{"formula": "BiIrO4", "sg": "P2_1/c", "case": "(001) slab, 11.0 Å film", "xc": "DFT (PBEsol)", "work function [eV]": 5.17}
{"formula": "PtCsF6", "sg": "R-3m", "case": "(11-20) slab, 4.0 Å film", "xc": "HSEsol+SOC", "work function [eV]": 8.31}
{"formula": "PdIr4Nb5", "sg": "P4/mmm", "case": "(110) slab, 8.0 Å film", "xc": "DFT (LDA)", "work function [eV]": 4.14}
{"formula": "Al2Cu4Ag", "case": "film, in (100) orientation,, about 8 Å thick (on the ordered crystal's own axes), with Ir for the outermost Ag", "xc": "optB88-vdW", "work function [eV]": 4.61}
{"formula": "CrBr2", "sg": "P42/mnm", "case": "(001) surface, 5.6 Å film", "xc": "r2SCAN+rVV10", "work function [eV]": 5.51}
{"formula": "Sn3HgSbAs", "sg": "P2_1/m", "case": "(010) slab, 6.1 Å film", "xc": "hybrid DFT (HSE06)", "work function [eV]": 3.95}
{"formula": "Cu2Mg", "sg": "P6_3/mmc", "case": "(10-10) slab, 4.3 Å film", "xc": "DFT (r2SCAN)", "work function [eV]": 3.74}
{"formula": "PtYbGe", "sg": "Pnma", "case": "(001) slab, 11.2 Å film", "xc": "DFT (PBEsol)", "work function [eV]": 3.05}
{"formula": "CeRh2Ge2", "sg": "I4/mmm", "case": "(100) surface, 4.1 Å film", "xc": "hybrid DFT (HSE06)", "remark": "doubtful", "work function [eV]": 4.24}
{"formula": "GaInZn2Sr", "sg": "I4mm", "case": "(100) slab, 6.6 Å film", "xc": "hybrid DFT (HSE06)", "work function [eV]": 3.58}
{"formula": "CuSr2O2ClBr", "sg": "I4mm", "case": "(100) slab, 3.9 Å film", "xc": "DFT (PBEsol)", "remark": "doubtful", "work function [eV]": 5.03}
{"formula": "MgZn2-type Mg2Ba", "case": "(10-10) slab, 17.0 Å film", "xc": "DFT (r2SCAN)", "work function [eV]": 2.33}
{"formula": "AlCuIrHf", "sg": "F-43m", "case": "(110) slab, 4.4 Å film", "xc": "r2SCAN-L", "work function [eV]": 3.97}
{"formula": "Sn4AgRh2", "sg": "R-3m", "case": "(10-11) slab, 10.9 Å film", "xc": "DFT (r2SCAN)", "work function [eV]": 4.41}
{"formula": "CuAg3", "sg": "R-3m", "case": "(11-20) slab, 7.0 Å film", "xc": "r2SCAN+D3(BJ)-ATM", "work function [eV]": 4.15}
{"formula": "BaAu2BiSb", "sg": "P4/nmm", "case": "(100) surface, 7.4 Å film", "xc": "SOGGA", "work function [eV]": 3.90}
{"formula": "Pb3Th", "case": "film, in (111) orientation,, about 11 Å thick", "xc": "DFT (r2SCAN)", "work function [eV]": 3.66}
{"formula": "AuTa4", "case": "film, in (001) orientation,, about 11 Å thick ({110} on the underlying cubic axes)", "xc": "mBEEF", "work function [eV]": 4.81}
{"formula": "Fe2LuSi2", "sg": "I4/mmm", "case": "(100) slab, 5.8 Å film", "xc": "HSE12s", "remark": "doubtful", "work function [eV]": 4.12}
{"formula": "InSb", "case": "film, in (110) orientation,, about 8 Å thick, with P for the outermost Sb", "xc": "SCAN+rVV10", "work function [eV]": 4.96}
{"formula": "Ni5Ge", "case": "film, in (100) orientation,, about 11 Å thick", "xc": "DFT (LDA)", "remark": "doubtful", "work function [eV]": 4.52}
{"formula": "MnCr2", "case": "film, in (0001) orientation,, about 12 Å thick ({111} on the underlying cubic axes), with Mo for the outermost Cr", "xc": "PBEsol+SOC", "work function [eV]": 3.82}
{"formula": "CuTiGe", "sg": "P63mc", "case": "(11-20) surface, 4.1 Å film", "xc": "r2SCAN+SOC", "work function [eV]": 4.36}
{"formula": "Sn2Ni3Zr2", "sg": "R3m", "case": "(11-20) slab, 10.9 Å film", "xc": "DFT (r2SCAN)", "work function [eV]": 4.12}
{"formula": "Ca6PdBi2", "sg": "P-62m", "case": "(10-10) surface, 21.7 Å film", "xc": "DFT (r2SCAN)", "work function [eV]": 2.84}
{"formula": "α-MoB2", "case": "(11-20) slab, 7.5 Å film", "xc": "DFT (LDA)", "work function [eV]": 5.70}
{"formula": "Ru6Ti5As", "sg": "Immm", "case": "(001) slab, 12.9 Å film", "xc": "BEEF-vdW", "work function [eV]": 4.71}
{"formula": "MoPAs", "sg": "Cmc21", "case": "(010) surface, 5.7 Å film", "xc": "DFT (LDA)", "work function [eV]": 5.05}
{"formula": "LaCaO4", "sg": "Cm", "case": "(010) slab, 4.0 Å film", "xc": "AM05", "work function [eV]": 4.22}
{"formula": "In2AuCoSb2", "sg": "R-3m", "case": "(11-20) surface, 6.7 Å film", "xc": "r2SCAN+rVV10", "work function [eV]": 4.56}
{"formula": "Ga", "case": "film, in (010) orientation,, about 12 Å thick, with Al for the outermost Ga", "xc": "vdW-DF-cx", "work function [eV]": 4.14}
{"formula": "In2AgNi2", "sg": "P-3m1", "case": "(11-20) slab, 8.6 Å film", "xc": "DFT (PBEsol)", "work function [eV]": 4.53}